Computed values

compound & case & functional & remark & result \\
\hline
dehydrated amorphous SiO$_{2}$ with strained, exposed Si sites and 1.4 free OH/nm² & Cl atom (bonded to Si of the surface) of reacted Si(nPr)Cl3 (split into C3H7Cl2Si (on O) and Cl (on Si)), coverage 0.69 per nm² & r2SCAN ΔSCF on r2SCAN+rVV10 geometries & not checked against measurements; one small patch, and a learned potential made the glass; the surface is metastable, as it has a lower form; other products may be lower & core-level Cl 2p3/2 binding-energy shift (relative to Cl bonded to Si in gaseous Si(nPr)Cl3) -0.09 eV; initial-state part of the Cl 2p3/2 shift (relative to Cl bonded to Si in gaseous Si(nPr)Cl3) 0.47 eV; final-state (screening) part of the Cl 2p3/2 shift (relative to Cl bonded to Si in gaseous Si(nPr)Cl3) -0.56 eV \\
Mo(110) (clean surface) & Cl atom (in ClMo; bonded to Mo) of reacted MoCl5 (split into ClMo (on Mo) and 4 × Cl (on Mo)), coverage 0.89 per nm² & PBEsol ΔSCF on r2SCAN+rVV10 geometries & not checked against measurements; other products may be lower; a charge-transfer final state, so the main line may lie higher & core-level Cl 2p3/2 binding-energy shift (relative to Cl bonded to H in gaseous HCl, after adding the adsorbate-free surface's work function) -4.67 eV \\